{"compound": "c-elemental silicon", "system": "C_Si–S_Si complex, charge +1, C3v symmetry, atom: the defect's C, with 3 Si as neighbours", "method": "r2SCAN", "single-atom spring constant k_max along the stiffest direction with all other atoms clamped [eV/Å²]": 19.4, "on-site force constant along the intermediate principal axis (all other atoms fixed) [eV/Å²]": 19.1, "lowest eigenvalue of the single-atom Hessian (all other atoms frozen) [eV/Å²]": 5.85}